Calculated properties

compound  space group  system  theory  remark  result
AlTaO4  Cmmm, orthorhombic  +5.4% shear deformation between [100] and [001]  GW (G0W0 from PBE)  -  calculated Eg (direct) 3.520 eV
Ge2BiGaTe5  R3m, rhombohedral  -  PET-OMat-S (machine-learned potential)  doubtful: it includes the strain energy of another functional's geometry  E_form -0.14 eV/atom
GaAl2BN4  P-6m2, hexagonal  at a pressure of 2 GPa  PBE+D3(BJ)  -  V/N 11.4 Å³ per atom
In6P4AsSb  Cm  -  SevenNet-0 (machine-learned potential)  -  E_form -0.18 eV/atom
CuAu-ordered AlGaN2  -  (001) plane strained biaxially by -2%  HSE06@PBE  -  calculated Eg (direct) 4.280 eV
S  Pbam  +2% uniaxial strain along [001], other dimensions held  PBE+D3(BJ)  -  density of states within about 0.2 eV of the Fermi energy 0.514 states/eV per atom; mean Fermi velocity ⟨vF⟩ 6.991 10⁵ m/s; uniaxial stress σ (positive in tension) 4.529 GPa
WMoSe4  -  sheet, +2.25% uniaxial strain in its plane, at right angles to a shortest lattice vector, other dimensions held  MACE-MPA-0 (machine-learned potential)  without LO-TO splitting  top zone-centre optical mode 312 1/cm
CdCu2O3  P3m1, trigonal  (0001)-plane biaxial strain: +1.6%, cell clamped out of plane  DFT-PBEsol  -  mean nearest-neighbor separation 1.999 Å; d_min(O–first shell) 1.923 Å; maximum distance from O to its first-shell neighbors 2.212 Å
LaGaPb  P6_3/mmc, hexagonal  -  DFT-PBEsol  -  calculated density 8.616 g/cm^3; mean nearest-neighbor separation 2.939 Å; lattice parameter a 4.664 Å; c 8.508 Å; Ga-site bond length averaged over the 3 nearest neighbours 2.693 Å
LuMn4Si2  P4_2/mnm, tetragonal  -  DFT-PBE  -  magnetic moment per atom 0.00 Bohr magnetons per atom
gamma-TiFeH2  Cmmm, orthorhombic  relaxed from Cmmm  DFT-PBE  -  E_form -0.28 eV/atom
BaTiS2H2  Pmm2, orthorhombic  -  DFT-PBE  -  average electron effective mass 0.54 m_e